With PBE, we obtain for the (10-10) facet of breithauptite (NiSb) (P63/mmc) (10.3 Å thick film) a surface energy of 0.79 J/m².

Calculations on the (10-11) surface of NaIn2 (P6/mmm) (8.3 Å film) with PBE yield a density of states within about 0.2 eV of the Fermi level of 0.508 states/eV per atom.

With PBE+D3(BJ), we obtain for a sheet of SnCuO2 (P4mm) (4 layers) a mean distance to the nearest neighbour of 2.030 Å, a height between the outermost atoms of 14.07 Å and a mean spacing of the layers of 4.182 Å.

With PBE, we obtain for Ag3In (C2/m) a density of states within about 0.4 eV of the Fermi level of 0.285 states/eV per atom.

With LDA, we obtain for a nanosheet of TiSSe (P3m1) (5-layer stack) a density of states within about 0.2 eV of the Fermi level of 0.260 states/eV per atom.

Calculations on Y3Al2InN6 (P31m) with PBE0 yield a calculated widest gap near the Fermi level of 2.984 eV and a calculated gap between filled and empty levels of 2.984 eV.

With PET-MAD-S 1.6 (machine-learned potential), we obtain for As substituting for Te (site 5 of 6) in a sheet of InSb3Te6 (1 in 12) a substitution energy of 0.63 eV.

With r²SCAN+rVV10, we obtain for a sheet of LiBiCl2Br2 (Cmmm) (3 layers) an ionization potential of 7.01 eV.